Calculated properties

CdCo2F6(10-10) [P-31m], t_film = 4.5 Å | r2SCAN+rVV10 | largest on-site spin moment: 2.560 μ_B
Co9MoTa2 [P-3m1] | OFR2 (remark: doubtful: it includes the strain energy of another functional's geometry) | formation energy per atom: -0.16 eV atom⁻¹
V8W5 [R-3m], neutral W monovacancy (v_W) (6-fold site), 52-atom supercell | r2SCAN+SOC | mean density of states in a window of roughly ±0.4 eV centred on E_F: 0.882 states/eV per atom
AlTaY [P4/nmm], neutral Al monovacancy (V_Al), 24-atom supercell | PBEsol | mean density of states in a window of roughly ±0.4 eV centred on E_F: 0.996 states/eV per atom
tetragonal cesium strontium chloride | PBEsol | K_0: 23 GPa
Ti2Ir [I4/mmm], neutral Ir-on-Ti antisite, 27-atom cell, Ir-rich | MS-PBEl (remark: doubtful: it includes the strain energy of another functional's geometry) | energy of formation: -0.56 eV
NbPd2 [I4/mmm], (100) surface, 8.4 Å film | r2SCAN | surface formation energy: 2.46 J/m2
C2Ge2Nb3Ti [P3m1], Zr dopant on a Ti site (Zr_Ti), substituted fraction x = 1/4 | HSE06 | substitution energy E_sub: 0.05 eV
B2V2Zr(100) [I4/mmm], t_film = 8.5 Å | mBEEF | WF: 4.20 eV
MgYTl [P-62m], (10-10) surface, 6.5 Å film | r2SCAN | surface formation energy: 1.27 J/m2
HfZrNb2Si2 [I4mm] | LDA | mean density of states in a window of roughly ±0.2 eV centred on E_F: 0.475 states/eV per atom
La2Pd2Sn [P4/mbm], (100) surface, 15.6 Å film | SevenNet-l3i5 (machine-learned potential) | surface formation energy: 0.80 J/m2
CaAg2SnS4 [I-42m], neutral S-on-Sn antisite, 32-atom cell, from the pure elements | r2SCAN | energy of formation: 3.84 eV
2H-tungsten ditelluride, Zn dopant on a W site (Zn_W), substituted fraction x = 1/8 | r2SCAN+rVV10 (remark: doubtful) | substitution energy E_sub: 2.35 eV
WAl5 [P6322], Y substituting for W, 1 in 8 | optB88-vdW | mean density of states in a window of roughly ±0.4 eV centred on E_F: 0.267 states/eV per atom
B2Co2Sm [I4/mmm] | HSE06 | calculated bandgap energy: 0.00 eV
Hf2S10SnTi2 [C2/m], sheet, 2-layer | HSE06+D3(BJ) | calculated bandgap energy: 1.44 eV
Y4Au3Zn [Pmm2] | PBEsol | mean density of states in a window of roughly ±0.4 eV centred on E_F: 0.834 states/eV per atom
mcbirneyite (copper(II) orthovanadate), Au dopant on a Cu site (Au_Cu) (4-fold site), substituted fraction x = 1/6 | vdW-DF-C09 | total spin moment m_s of the cell: 2.04 μ_B | largest on-site spin moment: 0.419 μ_B
BiInS, Te dopant on a S site (Te_S) in a sheet, substituted fraction x = 1/12 | HISS | electron affinity (EA): 3.16 eV
Ca2Au2PSb [P3m1], Te substituting for Sb, 1 in 9 | r2SCAN (remark: doubtful) | substitution energy E_sub: 0.09 eV
CaNaO4V [Cmcm], W dopant on a vanadium site (W_V), substituted fraction x = 1/4 | HSE06 | substitution energy E_sub: 3.33 eV
Al3CuGa4La2 [C222], Ni dopant on an Al site (Ni_Al) (5-fold site), substituted fraction x = 1/9 | PBEsol | mean density of states in a window of roughly ±0.4 eV centred on E_F: 0.306 states/eV per atom
MoN6TaW4 [P3m1], neutral N monovacancy (V_N) (site 3 of 6), 48-atom supercell, elemental reference states | HSE06 (remark: doubtful: it includes the strain energy of another functional's geometry) | energy of formation: 0.74 eV
AlN2Sc [Pm], Ga dopant on an Al site (Ga_Al) (site 3 of 4), substituted fraction x = 1/8 | HSE06 | substitution energy E_sub: 1.89 eV
LaRuGe [P4/nmm], (100) surface, 4.3 Å film | HSE06 (remark: doubtful: it includes the strain energy of another functional's geometry) | surface formation energy: 1.28 J/m2
Se2Te2TiZr [P2/m], sheet, 2-layer | rVV10 | energy of cleavage: 0.44 J/m2
Ba6FO5(010) [C2/m], t_film = 5.8 Å | r2SCAN+D3(BJ) | WF: 1.92 eV
Cs2HgK2Sb2(11-20) [R-3m], t_film = 12.2 Å | TM | electron affinity (EA): 2.12 eV
GeSiZr3 [C2/m], Sn dopant on a Si site (Sn_Si), substituted fraction x = 1/6 | LDA | mean density of states in a window of roughly ±0.4 eV centred on E_F: 0.724 states/eV per atom
BaMoO6Sb [P312], neutral interstitial Sb (Sb_i), 27-atom supercell, elemental reference states | SCAN (remark: doubtful: it includes the strain energy of another functional's geometry) | energy of formation: 4.74 eV
cubic BaFeO3 [Pm-3m] | HSE06 | mean density of states in a window of roughly ±0.4 eV centred on E_F: 0.097 states/eV per atom | spin polarization P close to the Fermi level: 93.27 % | largest on-site spin moment: 3.724 μ_B